compound; symmetry; case; functional; remark; result
Ca5Si2N6; C2/m; neutral Ca vacancy (V_Ca), Wyckoff position 4h (0, 0.24, 0.5), in the Ca-rich limit; r2SCAN; -; unrelaxed formation energy 6.60 eV
monoclinic zirconium(IV) oxide; -; Hf–N complex (Hf_Zr–N_O); PBE0; Hf_Zr–N_O(+5) may not be converged; transition level above valence band (+5/+4) 1.22 eV
MnNb3O6; C2/m; -; r2SCAN+U; -; calculated band gap 0.10 eV
TiRuSi(001) surface; Pnma; Ti termination above Si; r2SCAN; -; surface energy 2.61 J/m²
Ba5Ru2O9(O2); C2/c; (010) face, Ba (out of Ba3Ru2) termination above O, 4 O, Ba2Ru2 (out of Ba3Ru2) and 2 O; r2SCAN; -; moment within spheres of topmost atoms (Ru) 1.37 μB
hafnium(IV) silicate; -; diffusion of interstitial Ag, zircon-type, charge state +1; RPA+ on r2SCAN's orbitals; this method missed its lab check; migration barrier (along [0 0 1]) 0.03 eV
β-salt of tartar; -; Li in an interstitial position (Li_i); r2SCAN with HSE06 band edges; further charges may be stable; "transition level above valence band (+1/0) 4.98 eV; transition level below conduction band (+1/0) 0.81 eV"
perovskite barium zirconium trisulfide; Pnma; Al on the Zr site (Al_Zr), defect formation energy minimized over growth conditions; r2SCAN+rVV10 with HSE06 band edges; -; "formation energy with Fermi level at valence band top (charge +3) -1.01 eV; formation energy with Fermi level at valence band top (charge +1) 0.62 eV; formation energy with Fermi level at valence band top (charge -1) 2.03 eV"
calcium aluminum silicon nitride(10-1) surface; P2_1; N termination above Si; r2SCAN; -; outer atoms move out from slab middle (N) -0.05 Å
wurtzite aluminium nitride; P6_3mc; Ga–Sc complex (Ga_Al–Sc_Al); HSE06; -; "binding energy (positive if they attract) (Fermi level at the valence band's top) -0.01 eV; binding energy (positive if they attract) (Fermi level at mid-gap) -0.01 eV; binding energy (positive if they attract) (Fermi level at the conduction band's bottom) -0.01 eV; binding energy (positive if they attract) (between neutral defects) -0.01 eV"
Cu2MgSiSe2S2; Fmm2; N on Se's site; r2SCAN with HSE06 band edges; further charges may be stable; "unpaired electrons (charge 0) 1; unpaired electrons (charge -1) 0.00"
2H-moly disulfide; P6_3/mmc; S on the Mo site (S_Mo); DD-RSH-CAM; The perfect crystal gains by a distortion that a defect or a carrier set off in another calculation, so it is probably unstable at 0 K, and these numbers are for the undistorted form; "zero phonon line (hole capture at charge -1) 0.79 eV; relaxation energy (hole capture at charge -1) 0.04 eV; emission peak if radiative (hole capture at charge -1) 0.75 eV; emission width at 300 K (hole capture at charge -1) 0.11 eV"